Crystal & Space group & Functional & Result \\
\hline
tetragonal Hg$_4$Cu & I4/mmm, #139 & DFT (r2SCAN) & density 13.23 g/cm³; mean distance to the nearest neighbour 2.900 Å; lattice constant a 3.082 Å; lattice constant c 22.88 Å; mean distance from the Hg site to its 12 nearest neighbours 3.212 Å \\
Zr2VC3 & Immm & DFT (r2SCAN) & density 6.372 g/cm³; mean distance to the nearest neighbour 2.225 Å; lattice constant a 3.205 Å; lattice constant b 4.566 Å; lattice constant c 9.596 Å; mean distance from the V site to its 6 nearest neighbours 2.219 Å \\
hexagonal ZrTa$_2$GaC$_2$ & P6$_3$mc, #186 & DFT (r2SCAN) & density 10.85 g/cm³; mean distance to the nearest neighbour 2.320 Å; lattice constant a 3.205 Å; lattice constant c 18.81 Å; mean distance from the Ga site to its 12 nearest neighbours 3.043 Å \\
monoclinic W$_4$NbMo$_3$ & Cm, #8 & DFT (r2SCAN) & density 14.46 g/cm³; mean distance to the nearest neighbour 2.739 Å; lattice constant a 5.485 Å; lattice constant b 8.984 Å; lattice constant c 5.519 Å; β of the conventional cell 109.5 ° \\
trigonal Al$_3$As$_2$Sb & P3m1, #156 & DFT (r2SCAN) & density 3.905 g/cm³; mean distance to the nearest neighbour 2.492 Å; lattice constant a 4.132 Å; lattice constant c 10.14 Å; mean distance from the Al site to its 4 nearest neighbours 2.534 Å \\
orthorhombic Sc$_3$VN$_4$ & Cmmm, #65 & DFT (r2SCAN) & density 4.705 g/cm³; mean distance to the nearest neighbour 2.181 Å; lattice constant a 6.221 Å; lattice constant b 8.847 Å; lattice constant c 3.102 Å; mean distance from the V site to its 6 nearest neighbours 2.163 Å \\
rhombohedral Co$_4$AsP$_3$SeS$_3$ & R3, #146 & hybrid DFT (HSE06) & density 5.844 g/cm³; mean distance to the nearest neighbour 2.219 Å; lattice constant a 7.777 Å; lattice constant c 9.418 Å; mean distance from P to its 4 nearest neighbours 2.249 Å; mean distance from As to its 4 nearest neighbours 2.291 Å \\
Ti6PdCd & Pm-3 & DFT (r2SCAN) & density 6.279 g/cm³; mean distance to the nearest neighbour 2.579 Å; lattice constant a 5.115 Å; mean distance from the Cd site to its 12 nearest neighbours 2.875 Å \\